r²SCAN+SOC gives electrons as charge carriers in IrNbO6Sr2 (space group C2/m, no. 12) a Seebeck coefficient S at T = 600 K and doping concentration 1e+18 cm⁻³ of -676 uV/K, a Seebeck coefficient S at T = 600 K and doping concentration 1e+19 cm⁻³ of -478 uV/K, a Seebeck coefficient S at T = 600 K and doping concentration 1e+20 cm⁻³ of -281 uV/K and a Seebeck coefficient S at T = 600 K and doping concentration 1e+21 cm⁻³ of -100 uV/K.

HSE06+SOC gives electrons as charge carriers in double perovskite La2O6TiZn a Seebeck coefficient S at T = 600 K and doping concentration 1e+18 cm⁻³ of -774 uV/K, a Seebeck coefficient S at T = 600 K and doping concentration 1e+19 cm⁻³ of -576 uV/K, a Seebeck coefficient S at T = 600 K and doping concentration 1e+20 cm⁻³ of -378 uV/K and a Seebeck coefficient S at T = 600 K and doping concentration 1e+21 cm⁻³ of -187 uV/K.

HSE06+SOC gives hole-type charge carriers in As2K4Zn (space group R-3m, no. 166) a Seebeck coefficient S at T = 600 K and doping concentration 1e+18 cm⁻³ of 801 uV/K, a Seebeck coefficient S at T = 600 K and doping concentration 1e+19 cm⁻³ of 602 uV/K, a Seebeck coefficient S at T = 600 K and doping concentration 1e+20 cm⁻³ of 404 uV/K and a Seebeck coefficient S at T = 600 K and doping concentration 1e+21 cm⁻³ of 202 uV/K.

HSE06+SOC predicts that electrons as charge carriers in olivine-type LiO4ScSi has a Seebeck coefficient S at T = 600 K and doping concentration 1e+18 cm⁻³ of -719 uV/K, a Seebeck coefficient S at T = 600 K and doping concentration 1e+19 cm⁻³ of -521 uV/K, a Seebeck coefficient S at T = 600 K and doping concentration 1e+20 cm⁻³ of -330 uV/K and a Seebeck coefficient S at T = 600 K and doping concentration 1e+21 cm⁻³ of -172 uV/K.